DFT results

Br3 Cl3 K2 Ru1 (#160), (0001) in-plane biaxial strain of +3% by PET-OMat-S (machine-learned potential) => strain energy 3.136 meV/atom, direction-averaged in-plane stress σ$_{ip}$ (positive for tension) 0.496 GPa
pyrochlore bismuth stannate (#227), -1% uniaxial strain along [001] by DFT (PBE) => strain energy 0.955 meV/atom, stress along the uniaxial loading direction (positive for tension) -1.952 GPa
MnP-type nickel monosilicide, -0.5% biaxial strain in the (001) plane by SevenNet-l3i5 (machine-learned potential) => strain energy 0.409 meV/atom, direction-averaged in-plane stress σ$_{ip}$ (positive for tension) -1.076 GPa
NaCl-type silver fluoride, +2.4% uniaxial strain along [001], other dimensions held by optB88-vdW => strain energy 2.092 meV/atom, stress along the uniaxial loading direction (positive for tension) 1.785 GPa
WMoGeSi3 (Cm), +4.5% uniaxial strain along [100] by PET-OMat-S (machine-learned potential) => strain energy 29.56 meV/atom, stress along the uniaxial loading direction (positive for tension) 14.38 GPa
PbF2 (Fm-3m), +3% biaxial strain in the (111) plane by DFT-LDA => strain energy 9.085 meV/atom, direction-averaged in-plane stress σ$_{ip}$ (positive for tension) 2.956 GPa
Pb2SSe (R-3m), +1.5% biaxial strain in the (0001) plane, other dimensions held by PET-MAD-S 1.6 (machine-learned potential) => strain energy 4.324 meV/atom, direction-averaged in-plane stress σ$_{ip}$ (positive for tension) 1.598 GPa
copper(II) selenide (#63), +0.75% uniaxial strain along [001] by PET-MAD-S 1.6 (machine-learned potential) => strain energy 0.349 meV/atom, stress along the uniaxial loading direction (positive for tension) 0.740 GPa
wurtzite gallium phosphide, -1% uniaxial strain along [11-20] by DFT (PBEsol) => strain energy 0.961 meV/atom, stress along the uniaxial loading direction (positive for tension) -1.447 GPa
NbWMo$_{2}$S$_{8}$ (#156), +2.25% biaxial strain in the (0001) plane, other dimensions held by GFN1-xTB (tight binding) => strain energy 10.41 meV/atom, direction-averaged in-plane stress σ$_{ip}$ (positive for tension) 4.040 GPa
ordered Ge$_{0.5}$Si$_{0.5}$O$_{2}$ (#65), +2.4% uniaxial strain along [100] by DFT (PBEsol) => strain energy 6.997 meV/atom, stress along the uniaxial loading direction (positive for tension) 10.49 GPa
Zr$_{5}$Te$_{2}$Se$_{2}$ (#12), -1% biaxial strain in the (100) plane by MACE-MPA-0 (machine-learned potential) => strain energy 1.556 meV/atom, direction-averaged in-plane stress σ$_{ip}$ (positive for tension) -1.030 GPa
GeSi5N8 (Pm), -2% biaxial strain in the (010) plane by PET-OMAD-S (machine-learned potential) => strain energy 13.61 meV/atom, direction-averaged in-plane stress σ$_{ip}$ (positive for tension) -10.26 GPa
Mo2GaC MAX phase (P63/mmc), -1.2% biaxial strain in the (11-20) plane by PET-OMat-S (machine-learned potential) => strain energy 3.889 meV/atom, direction-averaged in-plane stress σ$_{ip}$ (positive for tension) -3.944 GPa
HfSSe (#156), +2.4% shear strain between [11-20] and [1-100] by PET-OMat-S+D3(BJ) (machine-learned potential) => strain energy 2.062 meV/atom, τ$_{shear}$ 1.205 GPa
Hg4TeSe3 (P-43m), +2% biaxial strain in the (001) plane by PET-OMat-S (machine-learned potential) => strain energy 3.007 meV/atom, direction-averaged in-plane stress σ$_{ip}$ (positive for tension) 0.727 GPa
HfTi$_{2}$N$_{3}$ (#71), -1.2% uniaxial strain along [100] by PET-OMat-S (machine-learned potential) => strain energy 1.713 meV/atom, stress along the uniaxial loading direction (positive for tension) -4.441 GPa
B4 magnesium oxide, -1.5% biaxial strain in the (11-20) plane by MACE-MPA-0 (machine-learned potential) => strain energy 2.795 meV/atom, direction-averaged in-plane stress σ$_{ip}$ (positive for tension) -2.385 GPa
MoPb$_{2}$ (#181), -1.5% uniaxial strain along [1-100] by DFT (PBEsol) => strain energy 1.875 meV/atom, stress along the uniaxial loading direction (positive for tension) -1.835 GPa
Cu2CdTiTe4 (I-42m), +1% uniaxial strain along [110], other dimensions held by DFT (PBE) => strain energy 0.561 meV/atom, stress along the uniaxial loading direction (positive for tension) 0.664 GPa
Ga$_{4}$Al$_{2}$P$_{5}$Sb (#8), +1.6% biaxial strain in the (010) plane, other dimensions held by GFN1-xTB (tight binding) => strain energy 5.681 meV/atom, direction-averaged in-plane stress σ$_{ip}$ (positive for tension) 2.376 GPa
Ba$_{3}$ZrTi$_{2}$O$_{9}$ (#25), -1% uniaxial strain along [001] by MACE-MPA-0 (machine-learned potential) => strain energy 0.553 meV/atom, stress along the uniaxial loading direction (positive for tension) -1.270 GPa
calcium fluoride (#225), +0.5% uniaxial strain along [001] by MACE-MPA-0 (machine-learned potential) => strain energy 0.135 meV/atom, stress along the uniaxial loading direction (positive for tension) 0.615 GPa
ordered SrHf$_{0.5}$Ti$_{0.5}$O$_{3}$ (#25), -1.5% biaxial strain in the (010) plane by PET-OMat-S (machine-learned potential) => strain energy 5.325 meV/atom, direction-averaged in-plane stress σ$_{ip}$ (positive for tension) -4.461 GPa
BaPbHf2O6 (P4/mmm), -0.8% biaxial strain in the (001) plane by DFT (PBE) => strain energy 2.065 meV/atom, direction-averaged in-plane stress σ$_{ip}$ (positive for tension) -2.903 GPa
Re$_{3}$S$_{4}$Cl (#2), +3% biaxial strain in the (001) plane by PET-OMAD-S+D3(BJ) (machine-learned potential) => strain energy 12.82 meV/atom, direction-averaged in-plane stress σ$_{ip}$ (positive for tension) 3.280 GPa
Li2SrTaNbO7 (I4mm), -3% uniaxial strain along [001] by MACE-MPA-0 (machine-learned potential) => strain energy 2.958 meV/atom, stress along the uniaxial loading direction (positive for tension) -2.534 GPa
In2GaAlN4 (Cm), +1% uniaxial strain along [100] by GFN1-xTB (tight binding) => strain energy 0.452 meV/atom, stress along the uniaxial loading direction (positive for tension) 0.981 GPa
ordered Mg$_{0.75}$Zn$_{0.25}$O (#221), +2.4% uniaxial strain along [111], other dimensions held by LDA+U => strain energy 5.297 meV/atom, stress along the uniaxial loading direction (positive for tension) 8.453 GPa
ordered SrZr$_{0.5}$Ti$_{0.5}$O$_{3}$ (#225), +2% biaxial strain in the (111) plane by rigid-ion Morse (force field) => strain energy 10.32 meV/atom, direction-averaged in-plane stress σ$_{ip}$ (positive for tension) 6.138 GPa
TaNbP2 (Imm2), +0.5% biaxial strain in the (001) plane by SevenNet-l3i5 (machine-learned potential) => strain energy 0.920 meV/atom, direction-averaged in-plane stress σ$_{ip}$ (positive for tension) 1.834 GPa
ordered LiTa$_{0.5}$Nb$_{0.5}$O$_{3}$ (#148), +2.4% biaxial strain in the (0001) plane, other dimensions held by DFT (PBEsol) => strain energy 10.36 meV/atom, direction-averaged in-plane stress σ$_{ip}$ (positive for tension) 6.773 GPa